Formula, Symmetry, Functional, Result
CaFeGe2O6, P21/c, r²SCAN+U, calculated band gap 1.79 eV
Ca2AgAl3, P6_3/mmc, r2SCAN, field gradient Vzz (Al) 0.94 ×10²¹ V/m²; field gradient's asymmetry (Al) 0.01; quadrupole coupling size (Al) 3.34 MHz; highest NQR line (Al) 1.00 MHz
Mg3CuGa2, Ibam, r2SCAN, interband ε2 (3 eV) 11; interband ε2 (5 eV) 3.1
Tb2Cu(SO4)2(TeO3)2, P-1, r²SCAN+U, field gradient Vzz (Cu) -18.5 ×10²¹ V/m²; field gradient's asymmetry (Cu) 0.39; quadrupole coupling size (Cu) 98.4 MHz; highest NQR line (Cu) 50.4 MHz; field gradient Vzz (Te) -49.3 ×10²¹ V/m²; field gradient's asymmetry (Te) 0.19